{"formula": "OH⁻-mediated Ge–O cleavage of Ge(OH)3-OSiH3, a cluster model of oxidized SiGe, in aqueous solution", "case": "no additional explicit H2O molecules, 1 mol/L etchant, associative route", "xc": "LC-ωPBE-D3(BJ)/SMD//B3LYP-D4", "remark": "this method missed its lab check; with so few waters the separated reactants lie too high, so the etchant seems too reactive", "ΔG(separated reactants → reactant complex) at 25 °C [kJ mol⁻¹]": -50.5, "ΔG_TS1 referenced to the separate reactants (Ge–O bond making and H transfer, T = 25 °C) [kJ mol⁻¹]": -5.8, "G_rel of the intermediate (adduct, 25 °C, separated reactants as reference) [kJ mol⁻¹]": -70.5, "G(TS2) − G(separated reactants) for the Ge–O bond-breaking step at 25 °C [kJ mol⁻¹]": -33.1, "relative Gibbs energy of the post-reaction complex (25 °C, separated reactants as zero) [kJ mol⁻¹]": -47.1}
{"formula": "Si–Br bond scission by HF2⁻(aq) in the Si(SiH3)3–Br cluster representing a halogen-etched Si surface", "case": "plus 4 explicit H2O, etchant conc. 1 M, proceeding associatively", "xc": "ωB97M-V/SMD//B3LYP-D4", "remark": "this method missed its lab check", "ΔG(separated reactants → reactant complex) at 25 °C [kJ mol⁻¹]": 16.3, "G_rel of the intermediate (adduct, 25 °C, separated reactants as reference) [kJ mol⁻¹]": -19.3, "relative Gibbs energy of the post-reaction complex (25 °C, separated reactants as zero) [kJ mol⁻¹]": -36.9}
{"formula": "aqueous oxidation of the Si-H bond of SiH(CH3)2-H (a cluster model of hydrogen-rich SiC or SiCO) by HO2⁻", "case": "single-step oxidation in 1 M etchant, 3 extra water molecules treated explicitly", "xc": "DLPNO-CCSD(T)/CBS//B3LYP-D4 plus ωB97M-V/SMD solvation", "remark": "this method missed its lab check", "ΔG(separated reactants → reactant complex) at 25 °C [kJ mol⁻¹]": 17.5, "Gibbs energy of the transition state relative to the separated reactants (Si-O forms, H-O forms, Si-H breaks, O-O breaks and H transfer, 25 °C) [kJ mol⁻¹]": 76.4, "relative Gibbs energy of the post-reaction complex (25 °C, separated reactants as zero) [kJ mol⁻¹]": -438.6}
{"formula": "aqueous cleavage of the Si-Si bond of SiH-Si at a corner of a ten-atom cage cut from silicon and capped with H, as on a (111) face (a cluster model of silicon) by acid hydrolysis with H3O⁺", "case": "adduct-free direct pathway, 1 M etchant, 3 added explicit waters", "xc": "r²SCAN-D4/SMD//B3LYP-D4", "remark": "this method missed its lab check; probably too high, as the hydronium must stay beside the bond", "ΔG(separated reactants → reactant complex) at 25 °C [kJ mol⁻¹]": 36.3, "Gibbs energy of the transition state relative to the separated reactants (Si-O forming, Si-Si breaking and H transfer, 25 °C) [kJ mol⁻¹]": 190.9, "relative Gibbs energy of the post-reaction complex (25 °C, separated reactants as zero) [kJ mol⁻¹]": 17.3}
{"formula": "the aqueous cleavage of the Si-N bond of Si(NH2)F2-N(SiH3)2 (a cluster model of silicon nitride) by water (helped by NH3)", "case": "3 further explicit waters, etchant at 1 mol/L, associative path", "xc": "r²SCAN-D4/SMD//B3LYP-D4", "remark": "this method missed its lab check", "ΔG(separated reactants → reactant complex) at 25 °C [kJ mol⁻¹]": 28.8, "ΔG‡(TS1) vs. separated reactants (Si–O formation, 25 °C) [kJ mol⁻¹]": 32.5, "free-energy difference at 25 °C (first intermediate, an adduct, minus separated reactants) [kJ mol⁻¹]": 22.6, "relative Gibbs energy of the adduct INT2 (25 °C, separated reactants as zero) [kJ mol⁻¹]": -25.0, "Gibbs free energy change at 25 °C from the isolated reactants to the third transition state (transfer of hydrogen) [kJ mol⁻¹]": -20.0, "Int3 adduct free energy vs. free reactants (25 °C) [kJ mol⁻¹]": -25.6}
{"formula": "the aqueous cleavage of the Si-Si bond of SiF3-SiH2F (a cluster model of silicon) by HF", "case": "3 further explicit waters, etchant at 1 mol/L, associative path", "xc": "r²SCAN-D4/SMD//B3LYP-D4", "remark": "this method missed its lab check", "ΔG(separated reactants → reactant complex) at 25 °C [kJ mol⁻¹]": 9.3, "Gibbs energy of the first transition state relative to the separated reactants (Si-F forms, Si-O forms and H transfer, 25 °C) [kJ/mol]": 29.7, "G_rel of the intermediate (adduct, 25 °C, separated reactants as reference) [kJ mol⁻¹]": 15.5, "free-energy change at 25 °C on going from the separated reactants to the second transition state (in which Si–Si breaks and H is transferred) [kJ mol⁻¹]": 81.5, "relative Gibbs energy of the post-reaction complex (25 °C, separated reactants as zero) [kJ mol⁻¹]": -122.6}
{"formula": "Si-N bond breaking by H2O (H2SO4-assisted, aqueous, Si3N4 cluster model Si(OH)3-NH2)", "case": "microsolvated by 3 additional H2O, c(preassociated etchant) = 1 mol/L, associative path", "xc": "ωB97M-V/C-PCM//B3LYP-D4", "remark": "this method missed its lab check", "ΔG(separated reactants → reactant complex) at 25 °C [kJ mol⁻¹]": -36.1}
{"formula": "Si-C bond oxidation of Si(OH)2F-CH2SiH3 (cluster model for SiC or SiCO) by aqueous HO2⁻", "case": "3 more waters included explicitly, 1 mol dm⁻³ etchant, oxidation proceeds stepwise", "xc": "DLPNO-CCSD(T)/CBS//B3LYP-D4 plus ωB97M-V/SMD solvation", "remark": "this method missed its lab check", "ΔG(separated reactants → reactant complex) at 25 °C [kJ mol⁻¹]": -17.1, "ΔG‡(TS1) vs. separated reactants (Si–O formation, 25 °C) [kJ mol⁻¹]": 18.4, "G_rel of the intermediate (adduct, 25 °C, separated reactants as reference) [kJ mol⁻¹]": -8.0, "free energy of the second transition state with respect to the isolated reactants, C–O bond making, Si–C bond breaking, O–O bond breaking and H transfer, 25 °C [kJ mol⁻¹]": 85.3, "relative Gibbs energy of the post-reaction complex (25 °C, separated reactants as zero) [kJ mol⁻¹]": -328.3}
{"formula": "aqueous wet-etch step in which water breaks the Si-F bond of the post-halogen-etch silicon model cluster Si(SiH3)3-F", "case": "model with 4 extra explicit waters, reacting associatively in pure water", "xc": "r²SCAN-D4/SMD//B3LYP-D4", "remark": "this method missed its lab check", "ΔG(separated reactants → reactant complex) at 25 °C [kJ mol⁻¹]": 24.5, "free-energy difference at 25 °C (first intermediate, an adduct, minus separated reactants) [kJ mol⁻¹]": 35.9, "relative Gibbs energy of the adduct INT2 (25 °C, separated reactants as zero) [kJ mol⁻¹]": 67.6, "relative Gibbs energy of the post-reaction complex (25 °C, separated reactants as zero) [kJ mol⁻¹]": 23.8}
{"formula": "acetic acid-aided breaking of the Si-N bond in Si(NHSiH3)2F-NHSiH3, a cluster representing silicon nitride, by water in aqueous solution", "case": "plus 3 explicit H2O, etchant conc. 1 M, proceeding associatively", "xc": "LC-ωPBE-D3(BJ)/SMD//B3LYP-D4", "remark": "this method missed its lab check", "ΔG(separated reactants → reactant complex) at 25 °C [kJ mol⁻¹]": 21.6, "ΔG‡(TS1) vs. separated reactants (Si–O formation, 25 °C) [kJ mol⁻¹]": 44.7, "free-energy difference at 25 °C (first intermediate, an adduct, minus separated reactants) [kJ mol⁻¹]": 34.7, "TS2 free energy referenced to the free reactants (H-transfer step, T = 25 °C) [kJ mol⁻¹]": 38.9, "relative Gibbs energy of the adduct INT2 (25 °C, separated reactants as zero) [kJ mol⁻¹]": 27.4, "Int3 adduct free energy vs. free reactants (25 °C) [kJ mol⁻¹]": 11.6}
{"formula": "the aqueous cleavage of the Si-O bond of SiF3-OZr(OH)3 (a cluster model of a silicate of Zr) by HF", "case": "3 further explicit waters, etchant at 1 mol/L, associative path", "xc": "ωB97M-V/C-PCM//B3LYP-D4", "remark": "this method missed its lab check; includes the metal's uptake of water; the metal may hold too few waters; forms with a further bridge, which can be much lower, were left out", "ΔG(separated reactants → reactant complex) at 25 °C [kJ mol⁻¹]": -62.4, "ΔG‡(TS1) vs. separated reactants (Si–F formation, 25 °C) [kJ mol⁻¹]": -49.2, "free-energy difference at 25 °C (first intermediate, an adduct, minus separated reactants) [kJ mol⁻¹]": -70.6, "free energy of the second transition state (2 hydrogen transfers) with respect to the isolated reactants at 25 °C [kJ mol⁻¹]": -28.5, "relative Gibbs energy of the adduct INT2 (25 °C, separated reactants as zero) [kJ mol⁻¹]": -51.7, "ΔG(TS3, Si–O formation) vs. separated reactants at 25 °C [kJ mol⁻¹]": -45.7}
{"formula": "Ga–N bond cleavage in GaCl2(H2O)-NHGa(OH)2(H2O) (a cluster model of GaN) by F⁻ in aqueous solution", "case": "3 additional explicit water molecules, 1 M etchant, pathway in which the metal first binds the incoming group", "xc": "r²SCAN-D4/SMD//B3LYP-D4", "remark": "this method missed its lab check; includes the metal's uptake of water; the metal may hold too few waters; forms with a further bridge, which can be much lower, were left out", "ΔG(separated reactants → reactant complex) at 25 °C [kJ mol⁻¹]": -7.5, "ΔG_TS1 vs. isolated reactants (Ga–F bond making plus 2 H transfers, T = 25 °C) [kJ mol⁻¹]": 6.2, "intermediate free energy referenced to the free reactants (bond not yet broken, entering group other than water bonded to the metal, 25 °C) [kJ mol⁻¹]": -14.5, "G(TS2) − G(separated reactants) for the Ga–N bond-breaking step at 25 °C [kJ mol⁻¹]": 37.2, "relative Gibbs energy of the post-reaction complex (25 °C, separated reactants as zero) [kJ mol⁻¹]": -40.0}